crystal; system; method; remark; Sn-O Wiberg bond order (bond to the leaving group); intrinsic atomic orbital charge on the central Sn [e]; intrinsic atomic orbital charge on the leaving O [e]
the first transition state in the aqueous cleavage of the Sn-O bond of Sn(CH3)(OH)2-OSn(OH)2CH3 (a cluster model of a tin-oxo resist) by acetic acid; "3 further explicit waters, etchant at 1 mol/L, a path on which the metal first binds the new group; at this point: Sn-O forms and H transfer"; ωB97M-V/SMD//B3LYP-D4; the vibrations don't confirm a saddle; 0.61; 1.82; -0.99